First-principles data

Formula & Functional & Remark & Standard deviation over sites of the Fermi level at which charge states +2 and 0 have equal formation energy [eV] & Standard deviation of the (+2/0) charge transition level over sites, after any downhill hop in each charge state [eV] & σ of ε(+2/0) over sites, both charges on the same site [eV] \\
\hline
O vacancy in amorphous In–Mg–O with a cation ratio In:Mg of 5:1 & DD-PBE0 & a learned potential made the glass; not checked against measurements; leaves out sites that trap nothing; some of its traps are shallow in r2SCAN, and may ionise in a larger cell & 0.38 & 0.32 & 0.30 \\